Calculated properties

Calculations on ordered NbAs0.5P0.5 (#7) (+5.4% shear deformation between [100] and [010]) with r2SCAN yield an energy difference ΔE with respect to the unstrained lattice of 12.98 meV/atom and a τ_shear of 4.498 GPa.
Calculations on Cu2ZnSnS4 (I-42m) (+2.25% uniaxial strain along [100]) with LDA yield an energy difference ΔE with respect to the unstrained lattice of 1.694 meV/atom and a σ (uniaxial, tension positive) of 1.314 GPa.
With LDA, we obtain for WSc6O12 (#148) (+5.4% shear deformation between [1-100] and [0001]) an energy difference ΔE with respect to the unstrained lattice of 9.842 meV/atom and a τ_shear of 5.382 GPa.
With r2SCAN+D3(BJ), we obtain for sulphur trioxide (SO3) (#14) (+1% biaxial strain parallel to (010)) an energy difference ΔE with respect to the unstrained lattice of 0.225 meV/atom and a direction-averaged in-plane stress σip (positive for tension) of 0.289 GPa.
With MACE-MPA-0 (machine-learned potential), we obtain for beryllia (BeO) (#136) (+1.5% biaxial strain parallel to (110)) an energy difference ΔE with respect to the unstrained lattice of 4.372 meV/atom and a direction-averaged in-plane stress σip (positive for tension) of 6.306 GPa.
With PET-MAD-S 1.6 (machine-learned potential), we obtain for GaCdInF6 (#149) (+3.6% biaxial strain parallel to (0001)) an energy difference ΔE with respect to the unstrained lattice of 11.73 meV/atom and a direction-averaged in-plane stress σip (positive for tension) of 3.070 GPa.
With MEAM (force field), we obtain for Pd2Ti (#139) (-3% strain along the [001] axis, no transverse cell relaxation) an energy difference ΔE with respect to the unstrained lattice of 11.54 meV/atom and a σ (uniaxial, tension positive) of -8.553 GPa.
Calculations on ordered Zn0.5Hg0.5S (#31) (+1.5% biaxial (001) strain at constant perpendicular cell length) with PBEsol yield an energy difference ΔE with respect to the unstrained lattice of 4.860 meV/atom and a direction-averaged in-plane stress σip (positive for tension) of 2.188 GPa.
Calculations on Hf3S3SeTe2 (#157) (+3.38% shear deformation between [11-20] and [0001]) with optB88-vdW yield an energy difference ΔE with respect to the unstrained lattice of 0.837 meV/atom and a τ_shear of 0.294 GPa.
With PET-MAD-S 1.6 (machine-learned potential), we obtain for LiC2HO2 (#2) (+1.5% uniaxial strain parallel to [100]) an energy difference ΔE with respect to the unstrained lattice of 0.244 meV/atom and a σ (uniaxial, tension positive) of 0.576 GPa.
With LDA, we obtain for Al2GeS (#122) (-1.5% biaxial (110) strain at constant perpendicular cell length) an energy difference ΔE with respect to the unstrained lattice of 5.153 meV/atom and a direction-averaged in-plane stress σip (positive for tension) of -2.678 GPa.
With PBEsol, we obtain for zinc sulphide (ZnS) (#156) (+1% biaxial strain parallel to (11-20)) an energy difference ΔE with respect to the unstrained lattice of 1.698 meV/atom and a direction-averaged in-plane stress σip (positive for tension) of 1.412 GPa.
Calculations on MnLaSbO6 (#149) (-3% biaxial strain parallel to (10-10)) with MACE-MPA-0 (machine-learned potential) yield an energy difference ΔE with respect to the unstrained lattice of 16.14 meV/atom and a direction-averaged in-plane stress σip (positive for tension) of -6.436 GPa.
With Stillinger-Weber (force field), we obtain for wurtzite CdS (P63mc) (-1.5% uniaxial strain along [1-100], other dimensions held) an energy difference ΔE with respect to the unstrained lattice of 2.110 meV/atom and a σ (uniaxial, tension positive) of -1.857 GPa.
With EAM (force field), we obtain for D019 Co3W (#194) (-2% biaxial strain parallel to (0001)) an energy difference ΔE with respect to the unstrained lattice of 13.26 meV/atom and a direction-averaged in-plane stress σip (positive for tension) of -9.224 GPa.
With r2SCAN+D3(BJ), we obtain for PbBaI (#166) (+1% uniaxial strain parallel to [11-20]) an energy difference ΔE with respect to the unstrained lattice of 0.322 meV/atom and a σ (uniaxial, tension positive) of 0.236 GPa.
Calculations on Ag3RbTe2 (#164) (-0.8% biaxial strain parallel to (0001)) with r2SCAN yield an energy difference ΔE with respect to the unstrained lattice of 0.361 meV/atom and a direction-averaged in-plane stress σip (positive for tension) of -0.198 GPa.
With PBEsol, we obtain for rutile SnO2 (P42/mnm) (+3% biaxial strain in the (100) plane) an energy difference ΔE with respect to the unstrained lattice of 16.64 meV/atom and a direction-averaged in-plane stress σip (positive for tension) of 7.322 GPa.
Calculations on scandium triiodide (ScI3) (#148) (-1.5% biaxial strain parallel to (0001)) with rVV10 yield an energy difference ΔE with respect to the unstrained lattice of 2.447 meV/atom and a direction-averaged in-plane stress σip (positive for tension) of -0.717 GPa.
With PET-OMat-S (machine-learned potential), we obtain for AlSr2AsO6 (#225) (-1% uniaxial strain parallel to [111]) an energy difference ΔE with respect to the unstrained lattice of 1.228 meV/atom and a σ (uniaxial, tension positive) of -3.553 GPa.
With PBEsol, we obtain for ordered Ga0.75Al0.25As0.5Sb0.5 (#156) (-1% biaxial strain parallel to (11-20)) an energy difference ΔE with respect to the unstrained lattice of 1.808 meV/atom and a direction-averaged in-plane stress σip (positive for tension) of -1.174 GPa.
Calculations on tetragonal palladium(II) oxide (#131) (+3% uniaxial strain parallel to [001]) with r2SCAN yield an energy difference ΔE with respect to the unstrained lattice of 7.193 meV/atom and a σ (uniaxial, tension positive) of 6.213 GPa.
With PBEsol+D4, we obtain for α-gallium(III) nitride (+4.5% shear deformation between [1-100] and [11-20]) an energy difference ΔE with respect to the unstrained lattice of 7.701 meV/atom and a τ_shear of 4.898 GPa.
With rigid-ion Morse (force field), we obtain for MgZnO2 (P-3m1) (-0.5% uniaxial strain along [0001]) an energy difference ΔE with respect to the unstrained lattice of 0.205 meV/atom and a σ (uniaxial, tension positive) of -1.409 GPa.